| Formula | System | Theory | Remark | C 1s core-level binding energy (CLBE, from the surface's pre-adsorption vacuum level, aligned to one measured peak) [eV] |
|---|---|---|---|---|
| α-cristobalite SiO2(101) with 4.9 single silanols per nm² | C atom (in a molecule with no bond to the surface; bonded to 3 H and O; one of 3 alike) of intact adsorbed B(OMe)3, coverage 0.61 per nm² | HSE06 ΔSCF on r²SCAN+rVV10 geometries | its lab check passed, but had no case like this | 292.44 |
| HfO2 (amorphous, 6.7 surface OH per nm²) | C atom (in C12H29N3Ta; bonded to 2 H, N and C; one of 4 alike) of the adsorbed product of the step O-H* + Ta(NtBu)(NEt2)3 → O-Ta(NtBu)(NEt2)2* + HNEt2, adsorption density 0.84 nm⁻² | r²SCAN ΔSCF on r²SCAN+rVV10 geometries | its lab check passed, but had no case like this; one small patch, and a learned potential made the glass; the product may have lower forms | 289.99 |